Computed values

At the HSE06 on r2SCAN geometries level, an O atom (neighbours Zn at 1.90 Å (which has 4 O), In at 2.03 Å (4 O), In at 2.05 Å (5 O); 2.44 Å from the defect) at an O vacancy (charge +1; the missing O was bonded to 3 In; nearest metals In at 2.2 Å, In at 2.3 Å, In at 3.0 Å, Zn at 3.2 Å and In at 3.7 Å) in a-InGaZnO4 (low density, 4.75 g/cc) (remark: not checked against measurements; a learned potential made the glass; this form is never the stable one in HSE06) shows an A_iso(¹⁷O) of -82.2 MHz, a smallest-magnitude principal value of the ¹⁷O hyperfine tensor of -73.6 MHz, a principal value of A(¹⁷O) with the second-largest magnitude of -74.7 MHz and a principal ¹⁷O hyperfine coupling constant of largest magnitude of -98.4 MHz.